First-principles data

compound  case  method  remark  result
Si(100)-(2×1), with one Cl on each dimer atom  etch step (*Si)2(*SiCl)GeCl + Cl2(g) → (*Si)2GeCl2 + *SiCl2 (Cl2 breaking the Ge-Si dimer bond; Ge in place of the reacting Si atom), 1.18 nm² cell  rev-vdW-DF2//r2SCAN+rVV10  r2SCAN+rVV10 missed its lab check on barriers; a lower path may exist; its electronic state is in doubt  reaction barrier with respect to the adsorbed reactant 1.14 eV; ΔE_TS (relative to the separated reactants) 0.98 eV; reverse activation energy 2.19 eV; overall activation energy, taken as the largest climb from any state to a later one 1.14 eV
amorphous HfO2 surface bearing 6.7 OH groups per nm²  reaction C4H12NSi* + H2 → C4H13NSi + H* at a full inhibitor layer of bis(dimethylamino)dimethylsilane (bound by SiMe2(NMe2)2 + H* → SiC4H12N* + C2H7N; 1.7 per nm²), surface cell area 1.19 nm²  ωB97M-V//r2SCAN+rVV10  r2SCAN+rVV10 missed its lab check on layers' densities and losses; from a constrained structure, not a true saddle; one patch of a glass that a learned potential made  energy barrier with respect to the adsorbed state 2.84 eV; saddle-point energy relative to the isolated reactants 2.77 eV
hydroxylated (101) face of α-cristobalite (SiO2) bearing 4.9 Q³ silanols per nm²  etch step (*NH)2(*O)SiF + HF(g) → (*NH)2SiF2 + *OH (HF breaking the Si-O back bond; NH in place of two of the site's O neighbours), cell area 1.63 nm²  HSE06-D3(BJ)//r2SCAN+rVV10  r2SCAN+rVV10 missed its lab check on barriers  reaction barrier measured from the adsorbed initial state 1.82 eV; ΔE_TS vs. isolated reactants 1.19 eV; reverse activation energy 1.23 eV
rutile SnO2(110), hydroxylated with 4.7 terminal OH/nm² and 4.7 bridging OH/nm²  reaction O-GaMe2* + H2O → O-GaMe(OH)* + CH4 (co-reactant's ligand exchange; following O-H* + GaMe3 → O-GaMe2* + CH4; the grafted Ga is bonded to one O and one OH of the surface), 1.29 nm² supercell  HSE06-D3(BJ)//r2SCAN+rVV10  r2SCAN+rVV10 missed its lab check on barriers; sensitive to the slab's thickness  activation energy with respect to the adsorbed reactant 1.37 eV; energy of the transition state above the separated reactants 0.59 eV; backward barrier from an intermediate 2.12 eV